Simulation summary

Task: estimate the PBEsol on HSE06 geometries result for Si on As's site next to Si on As's site in zinc-blende GaAs (F-43m) (charge -1, spin 1/2, about C2v symmetry, nucleus: As with 4 Ga at 2.45 to 2.49 Å, 4.01 Å from the atom with the most spin, mean of 2 alike) (remark: probably depends on the cell's size).
Answer: arsenic-75 quadrupolar coupling constant C_Q 11.7 MHz and net spin within the atom's Voronoi cell 0.039 electrons